crystal; symmetry; system; functional; remark; result
stannite Cu2ZnSnSe4; -; holes; HSE06 + spin-orbit coupling; -; "(PF/τ)_max (300 K, abs(S) ≥ 100 μV/K) 7.2 ×10¹⁰ W/(m K² s); (PF/τ)_max (600 K, abs(S) ≥ 100 μV/K) 35 ×10¹⁰ W/(m K² s)"
ordered W0.5Mo0.5S2; P-3m1; holes; r2SCAN + spin-orbit coupling; The undoped crystal's own electrons and holes change the coefficient by 10 μV/K or more up to 10¹⁸ per cm³ at 900 K, and the second set's often at heavier doping and lower temperature too. Those values hang on the gap, and on giving electrons and holes the same relaxation time. r2SCAN usually makes a gap too narrow. HSE06 gives these bands a gap of 1.33 eV; "maximum S²σ/τ at room temperature 4.1 ×10¹⁰ W/(m K² s); maximum S²σ/τ at 600 K 12 ×10¹⁰ W/(m K² s); maximum S²σ/τ at 900 K 22 ×10¹⁰ W/(m K² s)"
YInSe2; R-3m; electrons; HSE06 + spin-orbit coupling; -; "maximum S²σ/τ at room temperature 31 ×10¹⁰ W/(m K² s); maximum S²σ/τ at 600 K 78 ×10¹⁰ W/(m K² s); maximum S²σ/τ at 900 K 120 ×10¹⁰ W/(m K² s)"
BaSrGe; Pnma; holes; HSE06 + spin-orbit coupling; -; maximum S²σ/τ at 900 K 17 ×10¹⁰ W/(m K² s)
WS2; P-6m2; holes; r2SCAN + spin-orbit coupling; The undoped crystal's own electrons and holes change the coefficient by 10 μV/K or more up to 10¹⁸ per cm³ at 900 K, and the second set's often at heavier doping and lower temperature too. Those values hang on the gap, and on giving electrons and holes the same relaxation time. r2SCAN usually makes a gap too narrow. HSE06 gives these bands a gap of 1.59 eV; "(PF/τ)_max (300 K, abs(S) ≥ 100 μV/K) 2.9 ×10¹⁰ W/(m K² s); (PF/τ)_max (600 K, abs(S) ≥ 100 μV/K) 8.7 ×10¹⁰ W/(m K² s); (PF/τ)_max (900 K, abs(S) ≥ 100 μV/K) 27 ×10¹⁰ W/(m K² s)"
Sr2Te3O8; C2/c; electrons; HSE06 + spin-orbit coupling; -; "maximum S²σ/τ at 600 K 20 ×10¹⁰ W/(m K² s); maximum S²σ/τ at 900 K 23 ×10¹⁰ W/(m K² s)"
orthorhombic LaYO3; Pnma; holes; r2SCAN + spin-orbit coupling; -; "maximum S²σ/τ at 600 K 26 ×10¹⁰ W/(m K² s); maximum S²σ/τ at 900 K 27 ×10¹⁰ W/(m K² s)"
21H-SiC; -; electrons; r2SCAN + spin-orbit coupling; -; "(PF/τ)_max (300 K, abs(S) ≥ 100 μV/K) 3.7 ×10¹⁰ W/(m K² s); (PF/τ)_max (600 K, abs(S) ≥ 100 μV/K) 7.3 ×10¹⁰ W/(m K² s); (PF/τ)_max (900 K, abs(S) ≥ 100 μV/K) 31 ×10¹⁰ W/(m K² s)"